DFT results

With r2SCAN meta-GGA, we obtain for an O atom (bonded to 2 In and 1 Zn; 3.96 Å from the defect) at interstitial H (charge -1; as H on metal; nearest metals Ga at 1.5 Å, Ga at 2.5 Å, Zn at 2.8 Å, Ga at 3.3 Å and Ga at 3.4 Å) in low-density amorphous InGaZnO₄ (5.53 g/cm³) (remark: not checked against measurements; a learned potential made the glass; usually not the lowest form at this charge; includes a lasting rearrangement of the glass; without the cell's charged background, about 0.2 eV higher per unit of positive charge; with the core hole its sign may differ) an O 1s BE shift (initial state only) vs. mean O BE of the defect-free film of -0.15 eV and an O 1s BE shift (initial state only, same atom, defective minus pristine) of 0.02 eV.